First-principles data

At the r²SCAN+rVV10 level, a surface Si atom (bonded to 3 Si, and to B of the adsorbate; level with the adsorbate-free surface's top heavy atom) beside the adsorbed product of the step Si-H* + BCl3 → Si-BCl2* + HCl on Si(100)-(2×1), with one H on each dimer atom (coverage 0.85 per nm²) (remark: the product may have lower forms) shows a shortest bond length Si-Si of 2.35 Å, a longest bond length Si-Si of 2.41 Å and a bond length Si-B (to the adsorbate) of 2.00 Å.